Simulation summary

DFT-r2SCAN gives LaMg8Pd4 in I4/mmm, No. 139 a bulk modulus of 71 GPa. DFT-r2SCAN gives Ba4AgZn3 in Pmm2 a formation energy of -0.19 eV per atom. r2SCAN+U+rVV10 predicts that Rb3NaMn2Cl8 in P-3m1, No. 164 has an energy above hull of 64 meV/atom and a density of 2.69 g/cm³. DFT-r2SCAN predicts that CaPdAs in P-6m2 has a field gradient Vzz (Ca) of -0.49 ×10²¹ V/m², a field gradient's asymmetry (Ca) of 0.00, a quadrupole coupling size (Ca) of 0.482 MHz, a highest NQR line (Ca) of 0.103 MHz, a field gradient Vzz (As) of -2.45 ×10²¹ V/m² and a field gradient's asymmetry (As) of 0.00. DFT-r2SCAN predicts that Mg3RhAl3Si2 in P-62m, No. 189 has a mean Bader charge (Mg) of 1.61 e, a mean Bader charge (Rh) of -3.88 e, a mean Bader charge (Al) of 1.50 e and a mean Bader charge (Si) of -2.73 e. DFT-r2SCAN predicts that Sr3Pd3Au in C2/m has a mean Bader charge (Sr) of 1.35 e, a mean Bader charge (Pd) of -1.06 e and a mean Bader charge (Au) of -0.88 e. r2SCAN with spin–orbit coupling gives Sr3Cu2Sc2O5Se2 in I4/mmm, No. 139 a valence spin splitting of 0.00 meV, a valence spin splitting coefficient α of 0.00 eV Å, a conduction spin splitting of 0.00 meV and a conduction spin splitting coefficient α of 0.00 eV Å. DFT-r2SCAN gives Mn3Co4Al in I4/mmm (remark: metallic, and in good metals electrons carry most of the heat) an electronic thermal conductivity by Wiedemann Franz at 300 K (PBEsol) of 20 W/(m K), a bulk over shear modulus of 1.60, a longitudinal sound speed of 6.89 km/s, a transverse sound speed of 4.02 km/s, a mean sound speed of 4.46 km/s, a Debye temperature of 590 K and a minimum lattice thermal conductivity of 1.6 W/(m K).